Computed values

r2SCAN ΔSCF on r2SCAN+rVV10 geometries run on hydroxylated monoclinic HfO2(001) surface (7.6 bridging OH/nm²), surface Hf atom (bonded to 6 O, and to Cl of the adsorbate; 1.2 Å below the adsorbate-free surface's top heavy atom) beside intact adsorbed Cl2, coverage 0.95 per nm² (remark: its lab check passed, but had no case like this; less sure for a transition metal in a compound) finished: Hf 4f7/2 core-level shift with respect to the substrate line = 0.06 eV, Hf 4f7/2 CLS in the initial-state approximation, relative to the substrate peak = -0.08 eV, Hf 4f7/2 core-level shift from the substrate line (final-state part only) = 0.14 eV